Calculated properties

Task: estimate the DFT-PBEsol result for the band of the bend of AsH bonded to As and two Ga (the higher in wavenumber of 2 such; 4 modes per cell) on GaAs(100)-(2×2), ending in As dimers with one H each (computational cell 1.3 nm² in area).
Answer: intensity-weighted band centre (harmonic) 600 cm⁻¹

Task: estimate the PBEsol (partly with r2SCAN force constants) + T-matrix and Boltzmann transport result for a Mg_Be center in α-beryllia (charge state -2, free-carrier scattering neglected, defect concentration 1 × 10²⁰ cm⁻³, directionally averaged) (remark: the same calculation in r2SCAN missed its lab check on dopants that give free carriers).
Answer: κ_L (300 K, defect mass perturbation only) 259 W/m-K

Task: estimate the optB88-vdW//rev-vdW-DF2 result for the H-transfer step from adsorbed CH2C(CH2)OH to the Ir(111) surface, CH2C(CH2)OH* → CH2C(CH2)O* + H* (remark: the same calculation in rev-vdW-DF2 missed its lab check).
Answer: energy barrier for the surface reaction from the adsorbed initial state 0.48 eV

Q: What does r2SCAN+rVV10 give for HfO2 + 3.12 at.% Lu + 3.12 at.% Nb (cation basis), orthorhombic Pbca, antipolar (zero stress, one Hf30LuNbO64 special quasirandom structure (SQS))?
A: The average QTAIM atomic charge of Lu is 2.22 e, the average QTAIM atomic charge of Hf is 2.73 e, the average QTAIM atomic charge of Nb is 2.88 e and the average QTAIM atomic charge of O is -1.36 e.

Q: What does r2SCAN+rVV10 give for O2 adsorbed on a bare GaN(10-10) slab (molecular adsorbate, areal density 1.01 nm⁻²)?
A: The Bader charge on the adsorbate (net, positive for electron loss) is -0.87 e, the adsorption-induced vacuum level shift is 0.71 eV and the modulus of the adsorbate's Hirshfeld-projected spin magnetic moment is 0.00 μ_B.

Task: estimate the transition-state theory on optB88-vdW//r2SCAN+rVV10 result for HfCl4 adsorbed on a full inhibitor layer of benzotriazole (bound by benzotriazole + OH* → C6H4N3* + H2O; 2.1 per nm²), less one molecule per cell, on amorphous SiO2 with 4.1 OH per nm² (1.45 nm² cell) (remark: not checked against measurements; one patch of a glass that a learned potential made; the reference layer relaxed to a lower form; the slab has a lower form; with estimated vibrations).
Answer: Arrhenius activation energy of molecular desorption at 250 °C 1.37 eV, log10(k_des/s⁻¹) for molecular desorption at 150 °C 0.8, log10(k_des/s⁻¹) for molecular desorption at 250 °C 3.9 and log10(k_des/s⁻¹) for molecular desorption at 350 °C 6.0

Task: estimate the CCSD(T)//ωB97X-D3(BJ) result for ScBr2(NH2) → ScBr(NH2) + Br (gas phase) (remark: not checked against measurements).
Answer: bond cleavage energy at 0 K 4.76 eV

Task: estimate the DFT-PBEsol result for random substitution of aluminum by hafnium in Al3Hf (I4/mmm) (D0₂₂ structure, 6.2 defects per 100 lattice sites, i.e. 8% of the Al sublattice).
Answer: shortest Hf–Hf distance 2.88 Å, d_min(Hf–Al) 2.70 Å and shortest Al–Al distance 2.66 Å

Q: What does PBE0-D3(BJ)//ωB97X-D3(BJ) give for the gas-phase dissociative electron attachment e⁻ + BH2Me → BHMe + H⁻ (remark: not checked against measurements)?
A: The minimum energy thermochemically required for the reaction at 0 K is 3.67 eV.

Q: What does DFT (r2SCAN) give for polar orthorhombic (Pca21) Hf0.5Zr0.5O2 with Ga on 12.5% of the cation sites and Nb on 12.5% of the cation sites (stress-free, one quasi-random Hf12Zr12Ga4Nb4O64 cell, single domain, axis 1 the long one and 3 along the polarization as counted from fluorite) (remark: not checked against measurements; the polar phase is strongly distorted; uncertain, as one strain is very soft; functionals disagree widely)?
A: The piezoelectric coefficient d33 is -8.8 pm/V.

Task: estimate the CCSD(T)//PBE0-D3(BJ) result for the gas-phase reaction Co(tmeda)Cl2 → Co(CH3N(CH2)CH2CH2N(CH3)CH3)Cl + HCl (tmeda: tetramethylethylenediamine) (remark: not checked against measurements; a ground state's spin is unsure).
Answer: reaction enthalpy Δ_rH at T = 298 K 262.4 kJ mol⁻¹

Q: What does r2SCAN+rVV10 give for the reaction N-MoCl4* + NH3 + NH3 → N-MoCl3(NH2)* + NH3·HCl (co-reactant's ligand exchange; following N-H* + MoCl5 → N-MoCl4* + HCl; the grafted Mo is bonded to one N of the surface; one surface proton has also moved) on β-Si3N4(0001) with 6.0 NH2 and 6.0 NH per nm² (1.50 nm² cell)?
A: The zero-point correction to the co-adsorption energy of both molecules before reaction is 0.18 eV.

Task: estimate the DD-RSH-CAM result for interstitial Cr in zinc-blende ZnSe (F-43m).
Answer: closest chromium–selenium distance, charge state +2 2.69 Å and closest chromium–selenium distance, charge state +1 2.54 Å

Q: What does r2SCAN+rVV10 give for wurtzite GaN with 25% Sc on the cation sublattice ((0001) layer, +3% biaxial strain, one quasi-random Ga36Sc12N48 structure, lowest polarization-inversion path found with no constraint on the path, 48 formula units)?
A: The transition-state volume per cation is 24.78 Å³, the axial ratio c/a of the saddle-point configuration is 1.502 and the calculated bandgap (at the transition state) is 2.2 eV.

Q: What does ωB97X-D3(BJ) give for gaseous MoCl2(NH2)⁺ (triplet, cation of: amidodichloromolybdenum)?
A: The Hirshfeld charge on Mo is 0.86 e, the Hirshfeld partial charge on each chlorine atom is -0.01 e, the Hirshfeld charge of the amido ligand is 0.17 e, the Mo Hirshfeld spin population is 1.83, the Hirshfeld ρ_s per Cl atom is 0.11 and the Hirshfeld spin population of the amido group is -0.05.

Task: estimate the ωB97M-V/SMD//B3LYP-D4 result for the second transition state in the aqueous cleavage of the Si-O bond of Si(NH2)2(OH)-OSiH3 (a cluster model of silicon oxynitride) by OH⁻ (3 further explicit waters, etchant at 1 mol/L, associative path; at this point: Si-O breaks).
Answer: Wiberg index of the scissile Si–O bond to the leaving group 0.21, intrinsic atomic orbital partial charge on the central silicon atom 1.80 e and leaving-oxygen IAO charge -1.03 e